Calculated properties

DD-r²SCANH gives Al4(PO4)3(OH)3 [C2/c] an excess of the least direct gap over the band gap by DD-r2SCANH of 0.05 eV.

DD-r²SCANH with spin-orbit coupling gives monoclinic hafnium oxide [P2_1/c, No. 14] an excess of the least direct gap over the band gap by DD-r2SCANH of 0.07 eV.

DD-r²SCANH gives Ca2SiO4 [P-3m1] an excess of the least direct gap over the band gap by DD-r2SCANH of 0.00 eV.

DD-r²SCANH with spin-orbit coupling gives AuCuRb2Br6 [C2/m, No. 12] an excess of the least direct gap over the band gap by DD-r2SCANH of 0.06 eV.

DD-r²SCANH with spin-orbit coupling predicts that defect chalcopyrite mercury gallium selenide has an excess of the least direct gap over the band gap by DD-r2SCANH of 0.00 eV.

DD-r²SCANH with spin-orbit coupling gives hafnium tungstate (HfW2O8) [C2/c, No. 15] an excess of the least direct gap over the band gap by DD-r2SCANH of 0.02 eV.

DD-r²SCANH with spin-orbit coupling gives wurtzite magnesium telluride an excess of the least direct gap over the band gap by DD-r2SCANH of 0.00 eV.

DD-r²SCANH with spin-orbit coupling gives YPb2SbO6 [Fm-3m, No. 225] an excess of the least direct gap over the band gap by DD-r2SCANH of 0.00 eV.